Simulation summary

When the reaction O-SiH(NMe2)(OH)* + H2O → O-SiH(OH)2* + HNMe2 (co-reactant's ligand exchange; following O-H* + SiH(NMe2)3 → O-SiH(NMe2)2* + HNMe2 and then O-SiH(NMe2)2* + H2O → O-SiH(NMe2)(OH)* + HNMe2; the grafted Si is bonded to one O of the surface) on hydroxylated α-cristobalite SiO2(101) (single silanols, 4.9 OH/nm²) (simulation box cross-sectional area: 1.63 nm2) is calculated with transition-state theory on r2SCAN+rVV10 (remark: this method missed its lab check on barriers; a higher saddle may lie on the way; the products lie above the transition state), the lg(r/s⁻¹) per vacant site for reaction from the gas phase at 200 °C and 1 Torr is 1.5, the lg(r/s⁻¹) per vacant site for reaction from the gas phase at 300 °C and 1 Torr is 1.5, the lg(r/s⁻¹) per vacant site for reaction from the gas phase at 400 °C and 1 Torr is 1.5, the base-10 log of the elementary-step rate constant, in s⁻¹, from the adsorbed initial state at 100 °C is 1.1, the base-10 log of the elementary-step rate constant, in s⁻¹, from the adsorbed initial state at 200 °C is 3.5 and the base-10 log of the elementary-step rate constant, in s⁻¹, from the adsorbed initial state at 300 °C is 5.0. When the reaction N2H4 → NHNH2* + H* (dissociative adsorption) on bare Ge(100), with buckled dimers (p(2×2)) (1.28 nm² cell) is calculated with transition-state theory on RPBE//r2SCAN+rVV10 (remark: r2SCAN+rVV10 missed its lab check on barriers), the log rate (base 10, s⁻¹ per free site) with the gas at 1 Torr as the initial state, at 300 °C is -3.4, the log rate (base 10, s⁻¹ per free site) with the gas at 1 Torr as the initial state, at 400 °C is -2.7, the log10[k(100 °C)/s⁻¹], starting from the adsorbed state is -2.1, the log10[k(200 °C)/s⁻¹], starting from the adsorbed state is 0.9, the log10[k(300 °C)/s⁻¹], starting from the adsorbed state is 2.9 and the log10[k(400 °C)/s⁻¹], starting from the adsorbed state is 4.3. When the etch step (*Si)2(*SiF)Si• + SF4(g) → (*Si)2(*SiF)SiF + SF3(g) (the dangling bond taking F from SF4) on Si(100)-(2×1), with one F on each dimer atom (1.18 nm² cell) is calculated with transition-state theory on RPBE//r2SCAN+rVV10 (remark: r2SCAN+rVV10 missed its lab check on barriers; semilocal DFT tends to lower or remove radicals' barriers), the log10 of the rate of passage through the TS in s⁻¹ per free site from the gas-phase reactant at 1 Torr and 25 °C is -4.8, the log10 of the rate of passage through the TS in s⁻¹ per free site from the gas-phase reactant at 1 Torr and 250 °C is -1.8 and the log10 of the rate of passage through the TS in s⁻¹ per free site from the gas-phase reactant at 1 Torr and 600 °C is 0.0.